First-principles data

| Compound | Method | Remark | Migration barrier of the pair of substitutional P and a vacancy on Mo sites [eV] | Migration barrier of the P interstitial or interstitialcy [eV] |
|---|---|---|---|---|
| P impurity diffusion in bulk bcc-Mo | DFT-r2SCAN | this method missed its lab check | 1.37 | 0.38 |